DFT results

Calculations on an O atom (bonded to 2 In, 1 Ga and 1 Zn at 1.85 to 2.38 Å) in amorphous InGaZnO4 (cooled at 3 K/ps) (defect-free, quenched sample 8) with HSE06 on r2SCAN geometries (remark: such values missed their lab check; a learned potential made the glass) yield a quadrupole coupling C_Q of ¹⁷O of -1.68 MHz. Calculations on an O atom (neighbours Zn at 1.86 Å (which has 3 O), Ga at 1.90 Å (4 O), Zn at 1.99 Å (4 O), Zn at 2.07 Å (3 O); 2.73 Å from the defect) at an O vacancy holding one H (charge +1; as H on metal; the missing O was bonded to 1 Ga and 2 Zn; nearest metals Ga at 1.8 Å, Zn at 1.9 Å, Zn at 2.3 Å, Zn at 2.6 Å and Ga at 3.3 Å) in amorphous multicomponent oxide with In, Ga and Zn cations in a mole ratio of 1:3:6 with HSE06 on r2SCAN geometries (remark: such values missed their lab check; a learned potential made the glass; the sign means little, as η is near 1) yield a quadrupole coupling C_Q of ¹⁷O of -1.90 MHz and a field-gradient asymmetry η of 0.98.